First-principles data

According to r²SCAN, an In atom (bonded to 4 O; 3.86 Å from the defect) at an O vacancy (charge 0; the missing O was bonded to 3 In; nearest metals In at 1.8 Å, In at 1.9 Å, In at 2.3 Å, Ga at 3.2 Å and Zn at 3.6 Å) in amorphous InGaZnO₄ with a low mass density of 4.75 g cm⁻³ (remark: not checked against measurements; a learned potential made the glass; with the core hole its sign may differ) has an initial-state In 1s binding-energy shift (relative to its element's mean in the defect-free film) of 0.45 eV and an initial-state In 1s binding-energy shift (relative to the same atom without the defect) of 0.10 eV.